DFT results

vdW-DF-cx predicts that W2Mo3S10 [Cm] has a direction-averaged hole mass m_h (harmonic mean) of 0.688 m₀.

Stillinger-Weber (force field) gives tetragonal ZnCd4Se4S [#82] a θ_D from elastic constants of 272.8 K.

DFT (PBEsol) gives Heusler MnFe2Si an electronic density of states near the Fermi level (within about 0.4 eV) of 0.816 states/eV per atom, a spin polarization near E_F of 84.54 % and a maximum spin magnetic moment on a single atom of 2.342 μ_B.

hybrid DFT (HSE06) predicts that the (110) surface of Hf5Co4Pd [P4/mmm] (8.8 Å film) has a net magnetization of 0.3 Bohr magnetons per atom.